Within HISS, hydrogen interstitial (H_i) in a-In-Sn-Zn-O with In:Sn:Zn = 1:1:1 (remark: a learned potential made the glass; not checked against measurements; some of its traps are shallow in r2SCAN, and may ionise in a larger cell) is found to have a standard deviation over sites of the transition level (+1/-1) of 0.26 eV and a standard deviation over sites of the transition level (+1/-1, after any downhill hop at each charge) of 0.30 eV.
N(CH3)2-precovered (3.9 nm⁻²), Si-terminated TaSi2(10-12) with adsorbed Si3H8 (1.53 nm² of surface per periodic cell) was studied in rev-vdW-DF2 (remark: an adsorbed state may be short-lived; it may split as it lands), where its net Bader charge on the adsorbate equals 0.00 e, its work function change on adsorption equals 0.08 eV and its highest harmonic wavenumber of the adsorbate equals 2159 cm-1.
an As vacancy with added F near the Al2O3/As-terminated In0.5Ga0.5As(001) interface (interface 1 (Al2O3 on the upper As-terminated In0.5Ga0.5As(001) face), 1.1 Å into the In0.5Ga0.5As) was studied in TASK (remark: one site in one model; shallow levels aren't counted), where its stable charge with the Fermi level at the VBM of In0.5Ga0.5As equals 2 e and its stable charge with the Fermi level at the CBM of In0.5Ga0.5As equals 0.00 e.
NH3* dissociation to NH2* and H* on the Rh(211) surface with 1.7 preadsorbed EtCp ligands per nm² (1.78 nm² of surface per periodic cell) was studied in r²SCAN+rVV10//rev-vdW-DF2 (remark: the same calculation in rev-vdW-DF2 missed its lab check on clean surfaces' barriers; any barrier to entering the layer is left out; the slab's lower magnetic state isn't used), where its energy of the transition state relative to the gas-phase reactant equals -0.17 eV.
Within r²SCAN+rVV10, the reaction O-Ni(C5H5)* + H2S → O-Ni(SH)* + CpH (co-reactant's ligand exchange; following O-H* + NiCp2 → O-Ni(C5H5)* + CpH; the grafted Ni is bonded to one O of the surface) on α-cristobalite SiO2(101) with 4.9 single Si-OH groups per nm² (cell cross-section 1.63 nm² parallel to the surface) (remark: this method missed its lab check on barriers; a spin crossing wasn't calculated) is found to have an activation barrier (from the adsorbed state) of 0.90 eV, a transition-state energy (relative to the separated reactants) of 0.32 eV, a reverse barrier (from the adsorbed products) of 1.04 eV and an overall barrier (largest rise from any state to a later one, desorption included) of 1.26 eV.
an O vacancy near the interface of monoclinic HfO2(001) on amorphous SiO2 (2.2 Å into the amorphous SiO2 from interface 1, total charge 0, reaction: among the atoms of Si-Si + NH3, a step that breaks Si-Si and N-H and forms Hf-O, Hf-N, Hf-O, Si-O and Si-H) was studied in RPBE (remark: one path at one site in one model; not checked against measurements), where its reaction energy (final less initial state) equals -1.64 eV.
The Al-N pair (Al_Hf–N_O) in o-hafnium dioxide [Pca21, orthorhombic] (charge -1, spin 1/2, on the O site with 3 Hf at a mean 2.10 Å, about C1 symmetry, nucleus: O with 3 Hf at 2.02 to 2.10 Å, 2.9 Å from the atom with the most spin) was studied in PBEsol on HSE06 geometries (remark: the electron may be partly the host's own; the sign means little, as η is near 1), where its quadrupole coupling eQVzz/h of ¹⁷O equals -1.02 MHz.
Within HSEsol, the Hf-Hf pair (Hf_La–Hf_La) in hexagonal lanthanum(III) oxide (ground-state configuration in each charge state) (remark: depends on the cell's size; not checked against measurements) is found to have a relaxation volume (charge +2, Fermi level at the valence band top) of -4.8 Å³, a relaxation volume (charge +2, Fermi level at the conduction band bottom) of -4.5 Å³, a slope of the formation energy with tensile biaxial strain in the (001) plane (charge +2, Fermi level at the valence band top) of 291 meV/%, a slope of the formation energy with tensile strain under uniaxial stress along [100] (charge +2, Fermi level at the valence band top, minimum over orientations) of 48 meV/% and a slope of the formation energy with tensile strain under uniaxial stress along [100] (charge +2, Fermi level at the valence band top, maximum over orientations) of 65 meV/%.
Within rev-vdW-DF2, the elementary step Al(C2H5)2I* → Al(C2H5)2* + I* on the Al/Cu-terminated θ-CuAl2(101) surface (remark: this method missed its lab check; a bond is so stretched that an adsorbate may be little more than its pieces; no saddle was found on the path; the top lies below the separated reactants or products) is found to have an energy of the proposed path's top above the adsorbed reactant of 0.00 eV.
Within DD-PBE0, an intact O2 molecule in the interstitial space of amorphous In–Ga–Zn oxide (In/Ga/Zn = 5/1/3) (remark: a learned potential made the glass; not checked against measurements, and a related check on crystals missed) is found to have a standard deviation over sites beside voids of the transition level (0/-1) of 0.40 eV.
The rearranged defect originating from N_Os in osmium monosilicide (OsSi) [Pm-3m, cubic] was studied in r²SCAN + defect scattering theory (remark: not checked against measurements; a host atom left its site as it relaxed; spin-orbit coupling would change it; another form has nearly the same energy), where its residual resistivity in the dilute limit equals 27.2 μΩ cm per at.%.
Within r2SCAN meta-GGA, I_i migration in ruthenium monosilicide (RuSi) [Pm-3m, cubic] (highest transition state on the 3D diffusion pathway, I neighbors Si ×6 and Ru ×6, host Si moved off-lattice, with I dislodging one Si and taking its place in the equilibrium geometry) is found to have a shortest I-Si distance of 2.44 Å, a shortest I-Ru distance of 2.44 Å and a distance of I from the nearest ideal Si site (a vacated one) of 0.48 Å.
The Cd-Cd pair (Cd_Ga–Cd_Ga) in wurtzite gallium(III) nitride [P63mc, hexagonal] (charge +1, spin 3/2, about C1 symmetry, nucleus: Ga with 4 N at 1.94 Å, 5.18 Å from the atom with the most spin) was studied in HSE06 hybrid DFT (remark: the isotropic part lacks core polarization), where its principal ⁶⁹Ga hyperfine value (smallest in size) equals -30.2 MHz, its principal ⁶⁹Ga hyperfine value (middle in size) equals -32.0 MHz and its principal ⁶⁹Ga hyperfine value (largest in size) equals -32.1 MHz.
Within r2SCAN meta-GGA, wurtzite GaN with Zn on 16.7% of the cation sites and Zr on 16.7% of the cation sites ((0001) film at 0% biaxial strain, one quasi-random Ga32Zn8Zr8N48 cell, uniform polarization reversal through the layered hexagonal structure) (remark: not checked against measurements) is found to have a switching barrier of 360.3 meV per formula unit, an energy of the reversed state relative to the start, with the dopants left in place of -3.8 meV per formula unit and a spontaneous polarization (half the charge switched along c) of 121.0 μC/cm².
Within r²SCAN+rVV10, the short-circuited VN(111)/wz-GaN(0001)/VN(111) heterostructure with each electrode terminated by its N plane (MFM stack with abrupt interfaces, single-domain FE of 8 cation layers, rock-salt-phase VN strained to the FE lattice) (remark: not checked against measurements; an electrode reconstructed) is found to have an out-of-plane polarization in the film's middle as a share of the bulk's of 100 %.
Within r2SCAN meta-GGA, vacancy-assisted Mg migration in TiRu [Pm-3m, cubic] (occupying the Ru lattice site, associated with a missing Ru atom) is found to have a Bader charge of Mg (in the lowest state) of 1.51 e, a magnetic moment of Mg (in the lowest state) of 0 μB, a relaxation volume (in the lowest state) of 0.9 Å³, a shortest Mg-Ti distance (in the lowest state) of 2.70 Å and a shortest Mg-Ru distance (in the lowest state) of 3.03 Å.
A kink in the step along [1-10] on the (110) surface of Cu [Fm-3m] (unreconstructed, from the vicinal (10 11 -2) surface with kinks 10.1 Å apart and terraces 9.4 Å wide) was studied in r²SCAN+rVV10 on rescaled PBEsol geometries (remark: this method missed its lab check; not converged with the slab's thickness or the k-mesh), where its kink formation energy equals 171 meV, its mean distance between thermal kinks (estimated at 25 °C for independent kinks) equals 97 nm, its mean distance between thermal kinks (estimated at 200 °C for independent kinks) equals 8.5 nm and its mean distance between thermal kinks (estimated at 400 °C for independent kinks) equals 2.6 nm.
monolayer GaInSe3 in the α-In2Se3 structure with atomic sequence Se–Ga–Se–In–Se from bottom to top (whole-cell coherent switching with frozen lattice, polar form: 4-fold metal down) was studied in r2SCAN meta-GGA (remark: not checked against measurements), where its switching barrier (from the polar form) equals 476.76 meV per 5-atom cell and its switching barrier (back from the reversed form) equals 8.69 meV per 5-atom cell.
Within rev-vdW-DF2, CH3CH2CH2(a) → CH3CHCH2(a) + H(a) on the Al-terminated (100) face of NiAl (remark: not checked against measurements) is found to have a reaction energy (each species adsorbed separately) of -0.37 eV.
Within HSE06 on r²SCAN geometries, an extra Sn atom in porous organosilicate glass (SiCOH) with two methyl groups to three Si (charge +2, Fermi level at mid-gap, mean over cells' lowest sites) (remark: not checked against measurements; the glass is a bond-switching model) is found to have a solution energy (against a free Sn atom) of 0.37 eV.
Within r2SCAN meta-GGA, interstitial hydrogen near the interface between amorphous Al2O3 and bixbyite In2O3(001) (0.9 Å into the bixbyite In2O3 from interface 1, bonded to 1 O at charge +1, bonded to 1 Al + 1 In at charge -1, Fermi level at the VBM of bixbyite In2O3, against H2 molecules) (remark: one site in one model; not checked against measurements) is found to have a formation energy (charge 0) of 2.51 eV and a formation energy (charge -1) of 3.76 eV.
a near-interface Si dangling bond with three O back-bonds at SiO2/Si-strained Si0.75Ge0.25(001) (3.6 Å into the amorphous SiO2 from interface 2, total charge 0, reaction: Si• + NH3 → Si-NH2 + H) was studied in r2SCAN meta-GGA (remark: one path at one site in one model; the bonds that change differ from those named; an end point may not be fully relaxed; the products have a lower arrangement; not checked against measurements), where its energy of the final state relative to the neutral dangling bond alone and NH3 in the gas equals -0.21 eV.
An O atom (bonded to 2 In and 1 Ga; 2.64 Å from the defect) at an O vacancy holding one H (charge +1; as H on metal; the missing O was bonded to 1 In and 2 Ga; nearest metals Ga at 1.8 Å, In at 2.3 Å, Zn at 2.8 Å, Zn at 2.8 Å and Zn at 3.1 Å) in amorphous multicomponent oxide with In, Ga and Zn cations in a mole ratio of 1:2:1 was studied in HSE06 on r²SCAN geometries (remark: such values missed their lab check; a learned potential made the glass), where its quadrupole coupling C_Q of ¹⁷O equals 6.27 MHz.
the reaction of Pt(CH3O)F5 with CH3OH to form Pt(CH3O)2F4 and HF in the gas phase was studied in PBE0-D3(BJ)//ωB97X-D3(BJ) (remark: the same calculation in ωB97M-V missed its lab check on transition metals' reaction enthalpies; a species has a lower, rearranged form; strong spin-orbit coupling is left out), where its reaction enthalpy at 298 K equals -114.4 kJ/mol.